Calculated properties

fluorinated monoclinic HfO₂(001) with 7.6 × 10¹⁴ bridging F atoms/cm², surface Hf atom (bonded to 4 O and 2 F, and to O of the adsorbate; 1.0 Å below the adsorbate-free surface's top heavy atom) beside intact adsorbed RuO4, surface concentration Γ = 0.95 nm⁻² / r2SCAN+rVV10 (remark: one of several forms of this termination; the surface is metastable, as it has a lower form) / smallest bond length d(Hf–O) 1.94 Å / length of the longest hafnium–oxygen bond 2.22 Å / smallest bond length d(Hf–F) 2.10 Å / length of the longest hafnium–fluorine bond 2.16 Å / Hf(surface)-O(adsorbate) bond distance 2.30 Å
(0001) face of beta-Si₃N₄ with surface densities of 6.0 nm⁻² F and 6.0 nm⁻² NH, Hf atom (bonded to 4 O, and to F of the surface) of intact adsorbed Hf(OMe)4, surface concentration Γ = 0.67 nm⁻² / r2SCAN+rVV10 (remark: at best metastable, as a reacted form is lower) / smallest bond length d(Hf–O) 1.90 Å / length of the longest hafnium–oxygen bond 1.97 Å / adsorbate–substrate bond distance d(Hf–F) 2.38 Å / Δz above the uppermost heavy atom of the adsorbate-free surface 2.3 Å